Calculated properties

Formula, Space group, System, Functional, Remark, Result
anatase titanium dioxide, I41/amd, "titanium-site vacancy, net charge -3, spin state S = 1/2, defect symmetry ~C2v", PBEsol on HSE06 geometries, this charge is never the stable one, net spin on all the O atoms 1.07 electrons; net spin on all the Ti atoms -0.07 electrons
alpha-quartz silica, P3221, "oxygen divacancy, -1 charge state, S = 1/2, symmetry close to C2", r2SCAN on HSE06 geometries, -, net spin on all the O atoms 0.25 electrons; net spin on all the Si atoms 0.75 electrons
wurtzite ZnO, P63mc, "interstitial O, charge +1, spin 1/2, about C1 symmetry", DD-PBE0 on HSE06 geometries, -, net spin on all the O atoms 0.96 electrons; net spin on all the Zn atoms 0.04 electrons
cubic Y2O3, Ia-3, "vacancy of O next to a vacancy of O, charge +1, spin 1/2, about C2 symmetry", r2SCAN on HSE06 geometries, -, net spin on all the O atoms 0.17 electrons; net spin on all the Y atoms 0.83 electrons
monoclinic zirconia, -, "oxygen divacancy, q = +1, S = 1/2, 4-fold and 3-fold coordinated O sites with mean Zr–O distances of 2.21 and 2.09 Å, approximate C1 symmetry", HSE06, -, net spin on all the O atoms 0.32 electrons; net spin on all the Zr atoms 0.68 electrons
diamond cubic Si, Fd-3m, "S on Si's site next to interstitial O, charge +1, spin 1/2, about C1 symmetry", DD-PBE0 on HSE06 geometries, -, net spin on all the O atoms 0.01 electrons; net spin on all the S atoms 0.06 electrons; net spin on all the Si atoms 0.94 electrons
rutile tin dioxide, P42/mnm, "oxygen interstitial, +1 charge state, S = 1/2, symmetry close to C1", DD-PBE0 on HSE06 geometries, -, net spin on all the O atoms 1.00 electrons; net spin on all the Sn atoms 0.00 electrons
tetragonal strontium titanate, -, "oxygen–titanium divacancy, charge: -1 e, spin: 1/2, site: O (coordination 4 Sr + 2 Ti, d_avg = 2.49 Å), approx. symmetry: C1", r2SCAN on HSE06 geometries, this charge is never the stable one; some of the distortion may be the host's own, net spin on all the O atoms 1.05 electrons; net spin on all the Sr atoms -0.01 electrons; net spin on all the Ti atoms -0.04 electrons